In experiments on LaFeO3 (Pnma), the saturation moment per atom is 0.0088 μB (orthorhombic perovskite, single crystal, in a saturating field, weak ferromagnetic moment of canted antiferromagnet, bulk). With r2SCAN+U, we obtain for orthorhombic lanthanum ferrite [Pnma, #62] a total magnetic moment per atom of 0.00 μ_B/atom.
Calculations on hexagonal NdFe4Co [P-6m2, #187] with r2SCAN (remark: 4f moments left out) yield a total magnetic moment per atom of 1.91 μ_B/atom.
Calculations on trigonal MgHf3Co8 [P3m1, #156] with r2SCAN yield a total magnetic moment per atom of 0.84 μ_B/atom.
With r2SCAN+rVV10, we obtain for tetragonal MgRhBi [P42/mnm, #136] a total magnetic moment per atom of 0.00 μ_B/atom.
With r2SCAN, we obtain for orthorhombic ThCoGe2 [Cmcm, #63] a total magnetic moment per atom of 0.00 μ_B/atom.
With PBEsol, we obtain for tetragonal Sc5Se4S [I4/m, #87] a total magnetic moment per atom of 0.00 μ_B/atom.
With r2SCAN, we obtain for orthorhombic TbDy2Pd [Pnma, #62] (remark: 4f moments left out) a total magnetic moment per atom of 0.14 μ_B/atom.
With r2SCAN+rVV10, we obtain for cubic Mn4H7 [P-43m, #215] a total magnetic moment per atom of 1.17 μ_B/atom.
With r2SCAN, we obtain for Zn2VO4 [Imma] a total magnetic moment per atom of 0.00 μ_B/atom.
With r2SCAN+rVV10, we obtain for tetragonal Hg2SnSiAs4 [I-4, #82] a total magnetic moment per atom of 0.00 μ_B/atom.
With r2SCAN, we obtain for orthorhombic TmHg5 [Cmmm, #65] (remark: 4f moments left out) a total magnetic moment per atom of 0.00 μ_B/atom.
Calculations on La2GeCl2 [P-3m1] with r2SCAN+rVV10 yield a total magnetic moment per atom of 0.00 μ_B/atom.
Calculations on tetragonal SrAuZn3 [I4mm, #107] with r2SCAN yield a total magnetic moment per atom of 0.00 μ_B/atom.
With r2SCAN, we obtain for monoclinic ruthenium monophosphide (RuP) [P21/c, #14] a total magnetic moment per atom of 0.00 μ_B/atom.
With PBEsol, we obtain for cubic MgNi3B [Pm-3m, #221] a total magnetic moment per atom of 0.00 μ_B/atom.
With r2SCAN, we obtain for orthorhombic CaZr5O11 [Cmcm, #63] a total magnetic moment per atom of 0.00 μ_B/atom.
Calculations on orthorhombic Y2AlTe [Cmcm, #63] with HSE06 yield a total magnetic moment per atom of 0.00 μ_B/atom.
With r2SCAN, we obtain for Y6Co2In [Immm] a total magnetic moment per atom of 0.04 μ_B/atom.
Calculations on trigonal In2As2Te5 [P-3m1, #164] with r2SCAN+rVV10 yield a total magnetic moment per atom of 0.00 μ_B/atom.
Calculations on tetragonal BiAlSeCl4 [I-4, #82] with r2SCAN+rVV10 yield a total magnetic moment per atom of 0.00 μ_B/atom.
Calculations on grossite calcium dialuminate with r2SCAN yield a total magnetic moment per atom of 0.00 μ_B/atom.
Calculations on monoclinic Hf5NbN6 [C2/m, #12] with r2SCAN yield a total magnetic moment per atom of 0.00 μ_B/atom.
With r2SCAN+U, we obtain for orthorhombic NaV2O4 [Pmmn, #59] (remark: the magnetic order is undecided) a total magnetic moment per atom of 0.43 μ_B/atom.
Calculations on rhombohedral AuSiP [R3m, #160] with rev-vdW-DF2 yield a total magnetic moment per atom of 0.00 μ_B/atom.